Within r2SCAN molecular dynamics, one impact of a neutral 75 eV Ar atom on clean Si(100) surface with the p(2×2) buckled-dimer reconstruction (incident along the normal, aimed at a point 0.1 Å from the middle of the widest gap between the top atoms, on a line that passes 2.00 Å from Si 1.4 Å below the top and 0.10 Å from Si 2.7 Å below the top, slab at 0 K, depths below the host's highest atom, negative above it) (remark: one trajectory, not a mean) is found to have a potential energy gained by the system at time 0.7 fs of -0.02 eV, a potential energy gained by the system at time 4.1 fs of 0.05 eV, a potential energy gained by the system at time 7.5 fs of 0.38 eV, a potential energy gained by the system at time 10.9 fs of 1.57 eV, a potential energy gained by the system at time 14.4 fs of 5.22 eV and a potential energy gained by the system at time 18 fs of 13.34 eV.